Simulation summary

intermediate in the aqueous cleavage of the Si-O bond of Si(CH2CH2CF3)(CH3)2-OSiH3 (a cluster model of a silylated oxide or low-k film) by F⁻, 3 further explicit waters, etchant at 1 mol/L, associative path; at this point: adduct | B3LYP-D4/C-PCM | Si–O distance to the leaving group 1.825 Å | length of the new Si-F bond 1.950 Å | bond angle between the newly attached and departing groups 173 °
the first transition state in the aqueous cleavage of the Si-O bond of Si(OSiH3)F2-OSiH3 (a cluster model of SiO2) by H3PO4, 4 further explicit waters, etchant at 1 mol/L, associative path; at this point: Si-O forms | B3LYP-D4/C-PCM | Si–O distance to the leaving group 1.607 Å | abs(ν_imag) 150 cm⁻¹ | r(Si–O, forming) 2.312 Å | forming bond–leaving group bond angle 81 °
third transition state in the aqueous cleavage of the Si-O bond of Si(OH)3-OSi(NH2)3 (a cluster model of silicon oxynitride) by water (helped by H3PO4), 3 further explicit waters, etchant at 1 mol/L, associative path; at this point: Si-O breaks | B3LYP-D4/C-PCM | Si–O distance to the leaving group 2.275 Å | abs(ν_imag) 131 cm⁻¹
the second transition state in the aqueous cleavage of the Si-O bond of SiF3-OSi(OH)3 (a cluster model of SiO2) by HF, 6 further explicit waters, etchant at 1 mol/L, associative path; at this point: Si-O forms | B3LYP-D4/C-PCM | Si–O distance to the leaving group 1.678 Å | abs(ν_imag) 66 cm⁻¹ | r(Si–O, forming) 2.757 Å | forming bond–leaving group bond angle 78 °
the third transition state in the aqueous cleavage of the Si-O bond of SiF3-OSiH3 (a cluster model of SiO2) by HF2⁻, 6 further explicit waters, etchant at 1 mol/L, associative path; at this point: H transfer | B3LYP-D4/C-PCM | Si–O distance to the leaving group 1.848 Å | abs(ν_imag) 310 cm⁻¹
the first intermediate in the aqueous cleavage of the Si-O bond of Si(OH)2-O in the ring Si(OH)2O(SiH2O)3 (a cluster model of SiO2) by HF with HCl, 3 further explicit waters, etchant at 1 mol/L, its parts already together, associative path; at this point: adduct | B3LYP-D4/C-PCM | Si–O distance to the leaving group 1.651 Å | length of the new Si-F bond 1.715 Å | bond angle between the newly attached and departing groups 93 °
first intermediate in the aqueous cleavage of the Si-O bond of SiF3-OHf(OH)3 (a cluster model of a silicate of Hf) by HF, 3 further explicit waters, etchant at 1 mol/L, associative path; at this point: adduct | B3LYP-D4/C-PCM | Si–O distance to the leaving group 1.620 Å
second intermediate in the aqueous cleavage of the Si-O bond of SiF3-OAl(OH)3⁻ (a cluster model of a silicate of Al) by F⁻, 3 further explicit waters, etchant at 1 mol/L, associative path; at this point: adduct | B3LYP-D4/C-PCM (remark: continuum solvation is poor at so high a charge) | Si–O distance to the leaving group 1.686 Å
transition state of the gas-phase ligand exchange Co(acac)2 + SiH2I2 → Co(acac)I + SiH2IOC(CH3)(CHC(CH3)(O)), quartet path, step 1 of 2; acac: acetylacetonate | ωB97X-D3(BJ) | Si-O bond distance (bond that forms during the reaction) 2.35 Å | Mayer bond order (MBO) of the Si–O bond created during the reaction 0.20
third intermediate (INT3) in the aqueous cleavage of the Si-O bond of SiF3-OSi(OH)3, a cluster model of SiO2, by the OH⁻ anion, 6 further explicit waters, etchant at 1 mol/L, associative path; at this point: adduct | B3LYP-D4/C-PCM | Si–O distance to the leaving group 1.706 Å
third saddle point along the aqueous acidic hydrolysis path of the Si-O bond of SiF3-OSiH3 (cluster model for SiO2) with H3O⁺, 1 further explicit water, etchant at 1 mol/L, associative path; at this point: Si-O breaks | B3LYP-D4/C-PCM | Si–O distance to the leaving group 2.280 Å | abs(ν_imag) 58 cm⁻¹
second intermediate in the aqueous cleavage of the Si-O bond of SiF3-OZr(OH)3 (a cluster model of a silicate of Zr) by F⁻, 3 further explicit waters, etchant at 1 mol/L, associative path; at this point: adduct | B3LYP-D4/C-PCM | Si–O distance to the leaving group 1.668 Å
the first transition state in the aqueous cleavage of the Si-O bond of SiF-O at a corner of the prism Si6O9, on the edge between its two triangles, whose other corners bear H (a cluster model of SiO2) by water, 3 further explicit waters, in pure water, associative path; at this point: Si-O forms | B3LYP-D4/C-PCM | Si–O distance to the leaving group 1.633 Å | abs(ν_imag) 112 cm⁻¹ | r(Si–O, forming) 2.277 Å | forming bond–leaving group bond angle 83 °
the fourth transition state in the aqueous cleavage of the Si-O bond of Si(OSi(OH)3)F2-OSi(OH)3 (a cluster model of SiO2) by water (helped by H3PO4), 3 further explicit waters, etchant at 1 mol/L, associative path; at this point: Si-O breaks | B3LYP-D4/C-PCM | Si–O distance to the leaving group 2.239 Å | abs(ν_imag) 144 cm⁻¹
INT2 of the aqueous acid hydrolysis of the Si–O bond in the SiF3–OSiH3 cluster (SiO2 model) with H3O⁺, 4 further explicit waters, etchant at 1 mol/L, associative path; at this point: adduct | B3LYP-D4/C-PCM | Si–O distance to the leaving group 1.836 Å
second transition state in the aqueous cleavage of the Si-O bond of Si(OH)3-OC2H5 (a cluster model of deposited SiO2) by water (helped by H3PO4), 3 further explicit waters, etchant at 1 mol/L, associative path; at this point: H transfer | B3LYP-D4/C-PCM | Si–O distance to the leaving group 1.927 Å | abs(ν_imag) 470 cm⁻¹
first transition state in the aqueous cleavage of the Si-O bond of Si(OH)3-OH by water, 1 further explicit water, in pure water, associative path; at this point: Si-O forms | B3LYP-D4/C-PCM | Si–O distance to the leaving group 1.666 Å | abs(ν_imag) 92 cm⁻¹ | r(Si–O, forming) 2.188 Å | forming bond–leaving group bond angle 82 °
1st intermediate of Si-O cleavage by aq. HF2⁻ (SiF3-OSi(OH)3, cluster model for SiO2), no further explicit waters, etchant at 1 mol/L, associative path; at this point: adduct | B3LYP-D4/C-PCM | Si–O distance to the leaving group 1.653 Å
first transition state in the aqueous cleavage of the Si-O bond of Si(OSiH3)(CH3)2-OSiH3 (a cluster model of a low-k organosilicate) by OH⁻ with N(CH3)4⁺, 3 further explicit waters, etchant at 1 mol/L, its parts already together, associative path; at this point: Si-O forms | B3LYP-D4/C-PCM | Si–O distance to the leaving group 1.669 Å | abs(ν_imag) 108 cm⁻¹ | r(Si–O, forming) 2.452 Å | forming bond–leaving group bond angle 82 °
second transition state for Si–O bond breaking in SiO2 wet etching by aqueous F⁻ (cluster model SiF3-OSi(OH)3), 6 further explicit waters, etchant at 1 mol/L, associative path; at this point: Si-O forms | B3LYP-D4/C-PCM | Si–O distance to the leaving group 1.661 Å | abs(ν_imag) 94 cm⁻¹ | r(Si–O, forming) 2.930 Å | forming bond–leaving group bond angle 75 °
first intermediate in the aqueous cleavage of the Si-O bond of Si(OH)3-OH by H3PO4, 1 further explicit water, etchant at 1 mol/L, associative path; at this point: adduct | B3LYP-D4/C-PCM | Si–O distance to the leaving group 1.718 Å
intermediate in the aqueous cleavage of the Si-O bond of Si(CH3)(OH)2-OSiH3 (a cluster model of a low-k organosilicate) by water, 4 further explicit waters, in pure water, associative path; at this point: adduct | B3LYP-D4/C-PCM | Si–O distance to the leaving group 1.817 Å
third transition state in the aqueous cleavage of the Si-O bond of SiF3-OH by H3PO4 with H3O⁺, 3 further explicit waters, etchant at 1 mol/L, its parts already together, associative path; at this point: Si-O breaks and H transfer | B3LYP-D4/C-PCM | Si–O distance to the leaving group 2.394 Å | abs(ν_imag) 98 cm⁻¹
third transition state in the aqueous cleavage of the Si-O bond of Si(OH)3-OH by H3PO4, 2 further explicit waters, etchant at 1 mol/L, associative path; at this point: Si-O breaks | B3LYP-D4/C-PCM | Si–O distance to the leaving group 2.251 Å | abs(ν_imag) 74 cm⁻¹